First-principles data

solid Ru(GeCl3)2(CO)4, molecular crystal, space group P21, 4 formula units per primitive cell
functional: rev-vdW-DF2
mass density: 2.460 g cm⁻³
cell edge length parallel to the unique axis: 12.441 Å

solid In2(C4H10N2O2)(iPr)4 (C4H10N2O2 has SMILES CN([O-])CCN(C)[O-]), molecular solid in P-1, primitive cell of 2 formula units, assumed to pack like the corresponding gallium compound
functional: rev-vdW-DF2
remark: the real compound may be bridged, and far less volatile
mass density: 1.560 g cm⁻³

Gd-substituted wurtzite AlN (8.33% cation-site substitution), (0001) film, in-plane biaxial strain -3%, a single quasi-random Al$_{44}$Gd$_4$N$_{48}$ configuration
functional: r2SCAN+rVV10
ρ: 4.098 g cm⁻³
effective IR-active phonon frequency for E ⊥ c: 668 cm-1
effective polar phonon frequency for E ∥ c: 608 cm-1

amorphous Cu80C20, melt-quenched
functional: GGA-PBEsol
remark: some light atoms bonded to each other; not fully relaxed; a learned potential made the glass
ρ: 7.97 g cm⁻³

solid Y(C12H19N2)(C5H5)2 (C12H19N2 has SMILES CC(C)N=C([N-]C(C)C)C1=CC=CC1), molecular crystal in the P21/c structure, primitive cell of 4 formula units
functional: rev-vdW-DF2
mass density: 1.342 g cm⁻³
cell edge length parallel to the unique axis: 29.072 Å

HfO$_2$ (polar orthorhombic, No. 29) doped with Ca and Mo on 6.25% and 6.25% of the cation sites respectively, fully relaxed, single Hf$_{28}$Ca$_2$Mo$_2$O$_{64}$ SQS
functional: r2SCAN+rVV10
ρ: 9.812 g cm⁻³
effective frequency of the polar lattice vibrations: 295 cm-1

wurtzite AlN with Nd on 4.17% of the cation sites, stress-free, one quasi-random Al46Nd2N48 cell
functional: r2SCAN+rVV10
ρ: 3.561 g cm⁻³
effective IR-active phonon frequency for E ⊥ c: 646 cm-1
effective polar phonon frequency for E ∥ c: 588 cm-1

tetragonal (P42/nmc) HfO2 with Ti on 18.8% of the cation sites, stress-free, one quasi-random Hf26Ti6O64 cell
functional: r2SCAN+rVV10
remark: the tetragonal cell is distorted, and is tetragonal only on average
ρ: 9.408 g cm⁻³

monoclinic (P21/c) Hf0.5Zr0.5O2 with W on 12.5% of the cation sites and compensating vacancies on 6.25% of the cation sites, stress-free, one quasi-random Zr14Hf12W4O64 cell
functional: r2SCAN+rVV10
ρ: 7.811 g cm⁻³
effective frequency of the polar lattice vibrations: 344 cm-1

wurtzite GaN alloyed with Li and Hf at 12.5% and 25% of the cation sites, respectively, fully relaxed, single Ga$_{30}$Hf$_{12}$Li$_6$N$_{48}$ SQS
functional: r2SCAN+rVV10
ρ: 7.034 g cm⁻³
effective IR-active phonon frequency for E ⊥ c: 523 cm-1
effective polar phonon frequency for E ∥ c: 382 cm-1

polar orthorhombic (Pca21) HfO2, (111) film at +1% biaxial strain
functional: r2SCAN+rVV10
ρ: 10.436 g cm⁻³
effective frequency of the polar lattice vibrations: 302 cm-1

wurtzite GaN with Sb on 25% of the cation sites, stress-free, one quasi-random Ga36Sb12N48 cell
functional: r2SCAN+rVV10
ρ: 6.387 g cm⁻³
effective IR-active phonon frequency for E ⊥ c: 331 cm-1
effective polar phonon frequency for E ∥ c: 400 cm-1

polar orthorhombic (Pca21) ZrO2 with Mg on 6.25% of the cation sites and compensating vacancies on 3.12% of the O sites, (001) film at 0% biaxial strain, one quasi-random Zr30Mg2O62 cell
functional: r2SCAN+rVV10
remark: the polar phase is strongly distorted
ρ: 5.800 g cm⁻³
effective frequency of the polar lattice vibrations: 247 cm-1

polar orthorhombic (Pca21) Hf$_{0.5}$Zr$_{0.5}$O$_2$ with Er on 6.25% of the cation sites and compensating vacancies on 1.56% of the O sites, (001) film, in-plane biaxial strain +2%, a single quasi-random Hf$_{15}$Zr$_{15}$Er$_2$O$_{63}$ configuration
functional: r2SCAN+rVV10
ρ: 8.037 g cm⁻³
effective frequency of the polar lattice vibrations: 282 cm-1

solid In2(C4H10N2O2)(Me)4 (C4H10N2O2 has SMILES CN([O-])CCN(C)[O-]), molecular crystal, space group Pbcn, 4 formula units per primitive cell, hypothetical packing copied from the Ga analogue
functional: rev-vdW-DF2
remark: the real compound may be bridged, and far less volatile
mass density: 1.940 g cm⁻³
minimum lattice parameter, min(a, b, c): 7.681 Å
second-shortest cell length: 11.010 Å
largest lattice constant: 16.519 Å

solid Al2(NEt2)2H4, molecular crystal, space group P21/c, 2 formula units per primitive cell
functional: rev-vdW-DF2
mass density: 1.030 g cm⁻³
cell edge length parallel to the unique axis: 12.836 Å
lowest optical phonon frequency at Γ: 18 cm-1

polar orthorhombic (Pca21) Hf$_{0.5}$Zr$_{0.5}$O$_2$ with Y on 12.5% of the cation sites and compensating vacancies on 3.12% of the O sites, (111) film, in-plane biaxial strain 0%, a single quasi-random Hf$_{14}$Zr$_{14}$Y$_4$O$_{62}$ configuration
functional: r2SCAN+rVV10
ρ: 7.761 g cm⁻³
effective frequency of the polar lattice vibrations: 286 cm-1

Ti-doped m-Hf$_{0.5}$Zr$_{0.5}$O$_2$ (P21/c), 9.38 cat% Ti, fully relaxed, single Zr$_{15}$Hf$_{14}$Ti$_3$O$_{64}$ SQS
functional: r2SCAN+rVV10
ρ: 7.642 g cm⁻³
effective frequency of the polar lattice vibrations: 340 cm-1

polar orthorhombic (Pca21) ZrO2 with Y on 12.5% of the cation sites and compensating vacancies on 3.12% of the O sites, (001) film at +2% biaxial strain, one quasi-random Zr28Y4O62 cell
functional: r2SCAN+rVV10
remark: a more distorted form of the stress-free polar phase is lower
ρ: 5.676 g cm⁻³
effective frequency of the polar lattice vibrations: 275 cm-1

Ti/C co-substituted wurtzite AlN (4.17% of cation sites Ti, 4.17% of anion sites C), fully relaxed, single Al$_{46}$Ti$_2$C$_2$N$_{46}$ SQS
functional: r2SCAN+rVV10
ρ: 3.305 g cm⁻³
effective IR-active phonon frequency for E ⊥ c: 673 cm-1
effective polar phonon frequency for E ∥ c: 610 cm-1

polar orthorhombic (Pca21) ZrO2 with Lu on 18.8% of the cation sites and compensating vacancies on 4.69% of the O sites, stress-free, one quasi-random Zr26Lu6O61 cell
functional: r2SCAN+rVV10
remark: the polar phase is strongly distorted
ρ: 6.652 g cm⁻³
effective frequency of the polar lattice vibrations: 268 cm-1

solid Ga2(NHtBu)2Cl4, molecular crystal, space group P21/c, 2 formula units per primitive cell
functional: rev-vdW-DF2
mass density: 1.768 g cm⁻³
cell edge length parallel to the unique axis: 11.758 Å
lowest optical phonon frequency at Γ: 38 cm-1

Ce-doped m-HfO$_2$ (P21/c), 3.12 cat% Ce, fully relaxed, single Hf$_{31}$CeO$_{64}$ SQS
functional: r2SCAN+rVV10
ρ: 10.070 g cm⁻³
effective frequency of the polar lattice vibrations: 342 cm-1

Ti-doped m-HfO$_2$ (P21/c), 6.25 cat% Ti, lattice-matched to the polar phase's (111) plane under +1% biaxial strain, own minimum-energy orientation, cation disorder from a single Hf$_{30}$Ti$_2$O$_{64}$ SQS
functional: r2SCAN+rVV10
remark: the monoclinic phase is strongly distorted
ρ: 9.603 g cm⁻³
effective frequency of the polar lattice vibrations: 242 cm-1